DFT results

Q: What does HSE06+D3 give for a sheet of Cd2SnBr6 in C2/m (2 layers)?
A: The energy of cleavage is 0.14 J/m².

Task: estimate the HSE06+D3 result for a nanosheet of AuAgCl₄ in C2/c (1 monolayer).
Answer: energy of cleavage 0.17 J/m²

Task: estimate the PET-OMat-S+D3(BJ) (machine-learned potential) result for a nanosheet of YHBrI in R3m (1 monolayer).
Answer: energy of cleavage 0.27 J/m²

Q: What does PET-OMat-S+D3(BJ) (machine-learned potential) give for a nanosheet of CaI₂ in R3̄m (4-layer stack)?
A: The energy of cleavage is 0.19 J/m².

Task: estimate the r2SCAN+D3(BJ)-ATM result for a nanosheet of In₂S₃ in Pbam (1 monolayer).
Answer: energy of cleavage 0.30 J/m²

Task: estimate the r2SCAN+D3(BJ) result for a nanosheet of LaI₃ in Cmcm (1 monolayer).
Answer: energy of cleavage 0.23 J/m²

Task: estimate the rev-vdW-DF2 result for a nanosheet of SnSi₄C₃Ge₂ in Imm2 (2-layer stack) (remark: doubtful: two programs disagree under rev-vdW-DF2).
Answer: energy of cleavage 0.29 J/m²

Q: What does PET-OMAD-S+D3(BJ) (machine-learned potential) give for a nanosheet of ScTeI in P3m1 (4-layer stack)?
A: The energy of cleavage is 0.57 J/m².

Q: What does SevenNet-0+D3(BJ) (machine-learned potential) give for a nanosheet of Au₃TlO₆ in C2/m (2-layer stack)?
A: The energy of cleavage is 0.58 J/m².

Task: estimate the r2SCAN+D3(BJ) result for a sheet of USbAsO6 in Cm (1 layer).
Answer: energy of cleavage 0.54 J/m²

Task: estimate the r2SCAN+D3(BJ) result for a nanosheet of ordered Sn₀.₈Ge₀.₂S₀.₈Se₁.₂ in Cm (2-layer stack).
Answer: energy of cleavage 0.32 J/m²

Task: estimate the r2SCAN+rVV10 result for a sheet of MoNCl3 in P-1 (1 layer).
Answer: energy of cleavage 0.17 J/m²

Q: What does rVV10 give for a nanosheet of ReWTaS₆ in Cm (1 monolayer)?
A: The energy of cleavage is 0.45 J/m².

Q: What does r2SCAN+D3(BJ) give for a nanosheet of ordered ScSBr₀.₅I₀.₅ in Pmm2 (1 monolayer)?
A: The energy of cleavage is 0.22 J/m².

Task: estimate the CHGNet 0.3.0+D3(BJ) (machine-learned potential) result for a sheet of CdBr2 in R-3m (4 layers).
Answer: energy of cleavage 0.21 J/m²

Task: estimate the r2SCAN+D3(BJ) result for a nanosheet of MoTaS₃Se in Pmc2₁ (1 monolayer).
Answer: energy of cleavage 0.46 J/m²